Calculated properties

Q: What does PBEsol (partly with r²SCAN force constants) + T-matrix and Boltzmann transport give for Cr on In's site in ZnInGaO4 (R3m) (ordered model, neutral, 3 unpaired electrons, 1e20 defects/cm³, averaged over directions) (remark: the same calculation in r2SCAN missed its lab check; leaves out scattering by the defect's spin or reorientation; the real, disordered material conducts heat much less well)?
A: The κ_lat at room temperature with the defects modeled as pure mass disorder is 22.2 W/m·K and the lattice thermal conductivity at room temperature with defect scattering from force-constant changes only is 22.5 W/m·K.